At the mBJ level, ZnSnPAs in I212121 (uniaxial strain ∥ [001]: +0.75%) shows a theoretical min. direct gap of 1.149 eV. According to r²SCAN, NbCo2Al in P4/mmm has a total magnetic moment per atom of 0.51 Bohr magnetons per atom. In the lab, NbCo2Al (Fm-3m) shows a saturation moment per atom of 0.338 μB (at 4.2 or 5 K). At the PBE level, NiS in Fm-3m (uniaxially strained by +4.5% along [111], zero transverse strain) (remark: doubtful) shows a DOS within ~0.4 eV of E_F of 0.650 states/eV per atom, a maximum local spin moment of 0.540 Bohr magnetons and a strain energy E_s of 11.54 meV/atom. In experiments on unstrained NiS (P63/mmc), the ordered moment is 1.5 μB (for Ni, just below the first-order magnetic transition). At the rev-vdW-DF2 level, W2Zr2SeTe7 in Pm (with the lattice vectors of W2Mo2SeTe7) shows a mean nearest-neighbour distance of 2.726 Å and a mean bond length between the Zr site and its 6 nearest neighbours of 2.822 Å. At the PBEsol level, Zr2Ag in I4/mmm shows a formation energy per atom of -0.12 eV per atom. According to LDA, HgZn3S2Se2 in Cm has a m_e* of 0.06 m0. According to PBE+D3(BJ), Hf3TiTe8 in P2/m has a unit-cell edge length a of 6.660 Å, a lattice constant b of 3.836 Å, a c of 12.95 Å, a theoretical density of 8.050 g/cm^3, a mean nearest-neighbour distance of 2.828 Å and a conventional-cell β of 90.16 deg. At the PBE level, a 2D form of ordered InTe0.5Se0.5 (+2% in-plane biaxial strain) (remark: doubtful) shows an ionization energy of 5.42 eV. At the SevenNet-0 (machine-learned potential) level, Mg2ZnO3 in I4/mmm (uniaxial strain ∥ [100]: -1.6%) shows a V/N of 9.8 Å3/atom. At the PBEsol level, Hf3SiO8 in Amm2 shows a V/N of 10.5 Å3/atom. According to vdW-DF-C09, CsCl-type InRh in Pm-3m (with the lattice vectors of ZrRh) has a DOS within ~0.2 eV of E_F of 0.613 states/eV per atom and an average electron speed at the Fermi level of 3.872 10⁵ m/s. At the LDA level, BiSb in Fm-3m shows a B_0 of 62 GPa. At the LDA level, CoNiSi4 in P4/mmm (uniaxial strain ∥ [100]: -2.4%) shows a DOS within ~0.2 eV of E_F of 0.177 states/eV per atom. At the MS2 level, TiCo6Ge3Si3 in P-6m2 shows a DOS within ~0.4 eV of E_F of 0.492 states/eV per atom. According to PBEsol, Sn2CGe in P3m1 has a theoretical density of 6.179 g/cm^3, a mean nearest-neighbour distance of 2.315 Å, a unit-cell edge length a of 3.879 Å, a c of 6.643 Å and an avg. 1NN shell distance (Sn site) of 2.290 Å. According to PBEsol, Pb2HfNbO6 in Pmm2 has a theoretical density of 9.464 g/cm^3, a mean nearest-neighbour distance of 2.122 Å, a unit-cell edge length a of 4.087 Å, a lattice constant b of 8.193 Å, a c of 4.096 Å and a mean bond length between the Nb site and its 5 nearest neighbours of 2.024 Å. At the SevenNet-l3i5 (machine-learned potential) level, HfSn2TiO8 in C2/m shows a formation energy per atom of -2.45 eV per atom. At the PBEsol level, Na3PS2Se2 in Cc (Cc site ordering) shows a V/N of 22.4 Å3/atom. According to PBE, a sheet of HfS2 (remark: without LO-TO splitting) has a highest optical phonon frequency at Γ of 316 cm-1. According to PET-MAD-S 1.6 (machine-learned potential), SnSi2O6 in C2 (uniaxial strain ∥ [100]: +1.5%) has a V/N of 14.4 Å3/atom. At the SCAN level, MoO2 in I41/amd (remark: doubtful: it includes the strain energy of another functional's geometry) shows an energy difference ΔE with respect to the Fd-3m phase of -253.1 meV/atom. At the revTPSS level, Pt2Ni2SiGe3 in Pm shows a DOS within ~0.2 eV of E_F of 0.335 states/eV per atom. At the PET-OMAD-S (machine-learned potential) level, WS3 in Pm-3m (-2.4% biaxial strain in the (111) plane) shows a strain energy E_s of 8.400 meV/atom and an average in-plane stress (tensile positive) of -2.262 GPa. According to rev-vdW-DF2, SrPbTi2O6 in I-42m (ε_biax = +4.5% in the (001) plane) has a theoretical energy gap of 1.71 eV. Measurements on Pb0.5Sr0.5TiO3 (alloy) find an optical gap of 3.55 eV (film). According to PBE, Li2TaNbS6 in Pmc21 (remark: doubtful) has a hole effective mass m_h* harmonically averaged over directions of 0.320 m0. At the rev-vdW-DF2 level, WMoS3Se in P3m1 shows a hole effective mass m_h* harmonically averaged over directions of 0.894 m0. At the r²SCAN level, La2RhIn8 in P4/mmm shows a DOS within ~0.4 eV of E_F of 0.396 states/eV per atom. According to LDA, Zr2Ni2In in P4/mbm (remark: doubtful: it includes the strain energy of another functional's geometry) has a formation energy per atom of -0.58 eV per atom. At the AM05 level, CdGa2O4 in I-4 (remark: doubtful) shows a hole effective mass m_h* harmonically averaged over directions of 4.445 m0. At the PET-OMat-S (machine-learned potential) level, HfTaNbC3 in P3m1 shows a V/N of 11.7 Å3/atom. At the PBE+D3(BJ) level, SbVSe4 in P-6m2 shows a total magnetic moment per atom of 0.16 Bohr magnetons per atom. According to PBE, AuMnP in P-62m has a total magnetic moment per atom of 1.19 Bohr magnetons per atom.